crystal  case  method  remark  d_min(Er–O), q = +3 [Å]  magnitude of the Er displacement from its lattice site for defect charge +3 [Å]  d_min(Er–O), q = +1 [Å]  magnitude of the Er displacement from its lattice site for defect charge +1 [Å]  d_min(Er–O), q = -1 [Å]  magnitude of the Er displacement from its lattice site for defect charge -1 [Å]
low quartz (silica)  point defect Er_Si  HSE06  this charge state isn't settled  2.03  2.01  2.00  1.56  2.06  0.24